Calculated properties

## C12H10BrNO (P-1)
r²SCAN+rVV10 results
single-crystal elastic constant C45: 2.3 GPa
single-crystal elastic constant C46: -1.0 GPa
single-crystal elastic constant C56: -0.3 GPa